Calculated properties

Calculations on Ag at the Σ17 (410)[001] symmetric tilt grain boundary in fcc Cu (one solute atom per 0.79 nm²) with r2SCAN (remark: not checked against measurements) yield a solute segregation energy at the as-cleaved fracture surface, no redistribution to more stable sites, relative to a substitutional site in bulk Cu (negative means attraction to the surface) of -0.72 eV.

Calculations on Si segregant at the Ti-terminated Cu(111)/TiN(111) coincidence interface (Γ = 1/0.66 atoms/nm², 4:3 interface supercell, twisted by 30°, TiN lattice strained -2.4% and -2.4%) with r2SCAN (remark: not checked against measurements; an idealized interface, with no sites tried inside the TiN; the conductor would break within itself first) yield a surface segregation energy, substitutional solute in bulk Cu to the TiN fracture surface, negative if bound of -0.02 eV.

Calculations on Mg at the coincidence interface of Cu(111) with Ta-terminated WC-type TaN(0001) (one solute atom per 0.66 nm², matched at 4:3 surface cells, rotated by 30°, TaN strained by -0.6% and -0.6%) with r2SCAN (remark: not checked against measurements; an idealized interface, with no sites tried inside the TaN; the host has moments that may be an artifact; the conductor would break within itself first) yield a free-surface segregation energy of a solute from a substitutional site in bulk Cu to the Cu fracture surface (negative if bound) of -0.59 eV.